Computed values

compound & space group & case & functional & remark & result \\
\hline
gas-phase ion-pair formation e⁻ + TeMe(NHtBu) → Te(NHtBu)⁺ + CH3⁻ + e⁻ & - & - & B2GP-PLYP-D3(BJ)//ωB97X-D3(BJ) & not checked against measurements; a ground state's spin is unsure & thermochemical threshold energy at 0 K 9.54 eV \\
Ga$_{2}$O$_{3}$ with an amorphous structure & - & Ga atom (bonded to 5 O; 2.82 Å from the defect) at an O vacancy (charge +2; the missing O was bonded to 3 Ga; nearest metals Ga at 1.7 Å, Ga at 2.1 Å, Ga at 2.8 Å, Ga at 3.1 Å and Ga at 3.6 Å) & LAK on r²SCAN geometries & such values missed their lab check; a learned potential made the glass; includes a lasting rearrangement of the glass; the sign means little, as η is near 1 & quadrupole coupling C_Q of ⁷¹Ga 33.3 MHz \\
gallium interstitial near the heterointerface of an amorphous HfO$_{2}$ film on amorphous In$_{3}$GaZn$_{2}$O$_{8}$ & - & 7.0 Å into the amorphous In3GaZn2O8 from interface 2, bonded to 4 O at charge +3 & TASK & one site in one model; shallow levels aren't counted & stable charge across the gap of amorphous In3GaZn2O8 3 e \\
bare (100) surface of ZrN & - & ordered monolayer of the carboxylic acid C11H5F17O2 (R-COOH → RCOO* + ½ H2, R = 1H,1H,2H,2H-perfluorodecyl), 2.73 molecules per nm², 2 per cell & rev-vdW-DF2 & not checked against measurements & reaction energy per molecule (from the uncoated surface and the gas, negative if favourable) -3.57 eV; reaction energy per area (from the uncoated surface and the gas, negative if favourable) -9.7 eV/nm²; work function of the uncoated surface 2.73 eV \\
In-Ga-Zn oxide (amorphous, 1:4:1 metal atomic ratio) & - & O atom (bonded to 1 In, 1 Ga and 1 Zn; 3.28 Å from the defect) at interstitial H (charge -1; as a hydroxyl; nearest metals Ga at 2.3 Å, Zn at 2.6 Å, Ga at 2.6 Å, In at 2.8 Å and Zn at 2.9 Å) & LAK on r²SCAN geometries & such values missed their lab check; a learned potential made the glass; metals trap two of the electrons, and in HSE06 such forms are almost never as stable as charge +1; includes a lasting rearrangement of the glass & quadrupole coupling C_Q of ¹⁷O 5.06 MHz \\
Ge & - & As$_{Ge}$-Bi$_{Ge}$ associate, net spin 1 μB at charge +1 and 0 μB at charge 0 & HISS & one charge is never the lowest (negative U); it has rearranged away from the named sites; such values missed their lab check & relaxation energy (charge +1, from the geometry of charge 0) 0.64 eV \\
Al diffusion in bulk Ru & - & - & RPBE & the same calculation in r2SCAN missed its lab check & energy of the substitutional Al above the most stable state of Al there 0.00 eV; energy of the pair of substitutional Al and a vacancy on Ru sites above the most stable state of Al there 2.46 eV \\
In-Ga-Zn oxide (amorphous, 5:1:3 metal atomic ratio) & - & O atom (bonded to 2 In and 1 Ga; to 3 In and 1 Ga without the defect; 3.85 Å from the defect) at interstitial H (charge +1; as a hydroxyl; nearest metals In at 2.5 Å, Ga at 2.5 Å, Zn at 2.9 Å, In at 2.9 Å and In at 3.1 Å) & DFT-r2SCAN & not checked against measurements; a learned potential made the glass; includes a lasting rearrangement of the glass; without the cell's charged background, about 0.2 eV higher per unit of positive charge; with the core hole its sign may differ & initial-state O 1s binding-energy shift (relative to its element's mean in the defect-free film) 0.20 eV; initial-state O 1s binding-energy shift (relative to the same atom without the defect) -0.12 eV \\
Si & - & Bi$_{Si}$-Se$_{Si}$ associate, in its lowest form at each charge & DFT-r2SCAN & - & lowest principal value of the elastic dipole (positive if it expands the crystal) (charge +1, Fermi level at the valence band top) 8.3 eV; middle principal value of the elastic dipole (positive if it expands the crystal) (charge +1, Fermi level at the valence band top) 8.3 eV; highest principal value of the elastic dipole (positive if it expands the crystal) (charge +1, Fermi level at the valence band top) 17.9 eV \\
Cl-for-O substitution in amorphous In-Ga oxide with 1 In to every 1 Ga & - & at an O site originally bonded to Ga at 1.84 Å, Ga at 1.84 Å, In at 2.18 Å & DFT-r2SCAN & a learned potential made the glass; not checked against measurements; one site in one model & Fermi level, counted upwards from the conduction band minimum, at which the ion takes two electrons and parts into a neutral O vacancy and a distant ion (charge +1) 0.92 eV \\
zinc-blende CdTe & F-43m & Rh on Cd's site & r²SCAN+rVV10 & - & Bader charge of the Rh atom (defect charge +2) 0.00 e; Bader charge of the Rh atom (defect charge 0) 0.12 e; Bader charge of the Rh atom (defect charge -1) -0.03 e \\
the reaction Ni(CO)* → Ni* + CO* on Al-terminated NiAl(100) & - & - & RPBE//rev-vdW-DF2 & the barrier may be too low, as DFT didn't follow the whole path & activation barrier from the adsorbed reactant 1.10 eV \\